We ran r²SCAN with spin-orbit coupling on MgTa2N3 (space group P63/mcm) and found that its absolute energy offset of the nearest Weyl/Dirac point from the Fermi energy in r²SCAN is 0.02 eV and its momentum-space distance between the Weyl points closest to the Fermi energy, calculated with r2SCAN is 0.00 Å⁻¹.